Calculated properties

Calculations on Ba2SrScO6 in Fm-3m (pressure: 6 GPa) with OFR2 yield a DOS within ~0.2 eV of EF of 1.384 states/eV per atom. With WC, we obtain for VCoGe in P4/nmm a lowest zone-center optical phonon frequency (negative if imaginary) of 110.4 cm⁻¹. Calculations on TiCl2 in Fmm2 (-0.5% isotropic strain within the (010) plane) with r2SCAN+rVV10 yield a strain energy per atom of 0.692 meV/atom and a mean biaxial stress (tension positive) of -0.904 GPa. Calculations on Fr3KBr4 in Cmmm with PET-MAD-S 1.6 (machine-learned potential) (remark: doubtful: it relaxed to a cell whose proportions differ from the given one's by over 8%) yield a formation energy from the elements of -1.96 eV atom⁻¹. With SevenNet-l3i5 (machine-learned potential), we obtain for ZrW2AlC2 in P63/mmc a formation energy from the elements of -0.27 eV atom⁻¹. Calculations on Mg2ScSbO6 in R3 with PBEsol yield a formation energy from the elements of -2.62 eV atom⁻¹. Calculations on C10H10O4Te2 in P-1 (at 1 GPa) with evGW0@r2SCAN yield a calculated min. direct gap of 4.955 eV. With PBEsol, we obtain for Pb2STe in R3m (+1% (0001) biaxial strain, out-of-plane dimension fixed) (remark: doubtful) a hole effective mass mh* harmonically averaged over directions of 0.129 mₑ. With LDA, we obtain for C3I3N3 in R-3c a calculated band gap of 2.23 eV. Calculations on AuCu7 in Fm-3m with GFN1-xTB (tight binding) (remark: without LO-TO splitting) yield a maximum zone-center phonon frequency (no LO-TO splitting) of 158 cm⁻¹. Calculations on Cd2Pb2Se3Te in P3m1 (at the lattice parameters of Cd2Hg2Se3Te) with LDA yield a calculated band gap of 0.51 eV. With r²SCAN, we obtain for Sc4Sb2GeP in P-3m1 a formation energy from the elements of -1.15 eV atom⁻¹. With PBEsol, we obtain for RbMnBiCl6 in P312 a net spin moment of 0.56 Bohr magnetons per atom. Calculations on Hg3ZnS2Te2 in P3m1 (+1.2% isotropic strain within the (0001) plane) with PBEsol yield a volume per atom of 28.7 A^3/atom. With MACE-MPA-0 (machine-learned potential), we obtain for TiGe2O6 in P-31m (at the lattice parameters of ZrGe2O6) a single-crystal elastic constant C44 of 93.16 GPa, a Poisson's ratio (Hill) of 0.223, a polycrystalline longitudinal elastic wave velocity vl of 7.176 km s⁻¹, a speed of sound (shear waves, polycrystal) of 4.287 km s⁻¹ and an elastic Debye temperature θD of 637.4 K. With HSE06+D3, we obtain for InGeTe3 in R-3 (-1.5% isotropic strain within the (0001) plane) a calculated band gap of 1.19 eV.